DFT results

ZrPd2Si2 (space group I4/mmm), cell parameters taken from ZrNi2Si2 | DFT (r2SCAN) | average DOS within approximately ±0.2 eV of the Fermi level 0.464 states/eV per atom